DFT results

HISS+SOC run on rhombohedral RbScIn₂I₆ (R3) finished: calculated energy gap = 2.84 eV
DFT (r2SCAN) run on rhombohedral CdZn₄Se₂Te₃ (R3m) finished: calculated energy gap = 1.10 eV